DFT results

Sn(NH2)F [P2_1/m]; HSE06+D3; magnetization M: 0.00 μ_B/atom
SrCuSeF [P4/nmm]; DFT-r2SCAN; magnetization M: 0.00 μ_B/atom
Rb2CdIn4As [P4mm]; r2SCAN+rVV10; magnetization M: 0.00 μ_B/atom
BaCuSbTe3 [Pmn2_1]; DFT-r2SCAN; magnetization M: 0.00 μ_B/atom
PbC4O4 [P4/mmm]; DFT-r2SCAN; magnetization M: 0.00 μ_B/atom
Mg(SCN)2 [C2/m]; DFT (LDA); magnetization M: 0.00 μ_B/atom
Cs2PbGeBr6 [P2_1/m]; DFT-r2SCAN; magnetization M: 0.00 μ_B/atom
LaOI [P4/nmm]; rev-vdW-DF2; magnetization M: 0.00 μ_B/atom
NaMgN [P4/nmm]; r2SCAN+rVV10; magnetization M: 0.00 μ_B/atom
Ba2NF [I4_1/amd]; r2SCAN+rVV10; magnetization M: 0.00 μ_B/atom
YBiI6 [R3]; DFT-r2SCAN; magnetization M: 0.00 μ_B/atom
NaPtGe3 [I4mm]; DFT-r2SCAN; magnetization M: 0.00 μ_B/atom
NiBeSi3 [P3m1]; DFT-r2SCAN; magnetization M: 0.00 μ_B/atom
Cs2ScInI6 [P-3m1]; r2SCAN+rVV10; magnetization M: 0.00 μ_B/atom
In2Pb [P6/mmm]; DFT-r2SCAN; magnetization M: 0.00 μ_B/atom
Nb5Si3B [P63/mcm]; DFT-r2SCAN; magnetization M: 0.00 μ_B/atom
Pd2HgH2 [I4/mmm]; DFT-PBEsol; magnetization M: 0.00 μ_B/atom
Li2AlSn4 [P4/mbm]; DFT-r2SCAN; magnetization M: 0.00 μ_B/atom
ZrMoO2Cl4 [C2/m]; r2SCAN+D4; magnetization M: 0.00 μ_B/atom
K4TiSe4 [Pnma]; r2SCAN+rVV10; magnetization M: 0.00 μ_B/atom
CsMoO3(IO3) [Pna21]; DFT-r2SCAN; magnetization M: 0.00 μ_B/atom
NaCaTi2SiO6(PO4) [C2]; DFT-r2SCAN; magnetization M: 0.00 μ_B/atom
cubic perovskite CsCdF3 [Pm-3m]; DFT-r2SCAN; magnetization M: 0.00 μ_B/atom
RbHCl2 [Pnnm]; r2SCAN+rVV10; magnetization M: 0.00 μ_B/atom
Li4(O2)F3 [P-6m2]; DFT-r2SCAN (remark: the magnetic order is undecided); magnetization M: 0.11 μ_B/atom
Ca2H3Br [R-3m]; r2SCAN+rVV10; magnetization M: 0.00 μ_B/atom
CuCdSbSe4 [I-4]; r2SCAN+rVV10; magnetization M: 0.00 μ_B/atom
ErOCl [R-3m]; r2SCAN+rVV10 (remark: 4f moments left out); magnetization M: 0.00 μ_B/atom
PtS2 [P-3m1]; HSE06+D3; magnetization M: 0.00 μ_B/atom
BaB4O7 [Pnma]; r2SCAN+rVV10; magnetization M: 0.00 μ_B/atom
Lu6YOs3 [P4mm]; DFT-r2SCAN; magnetization M: 0.00 μ_B/atom
RbCu2Si [P-6m2]; DFT-r2SCAN; magnetization M: 0.05 μ_B/atom